Computed values

orthorhombic Ni$_{3}$O$_{4}$ (nickel oxide) in Cmmm, no. 65 by GAM (remark: not the ground state; doubtful) → volume 10.2 Å³ per atom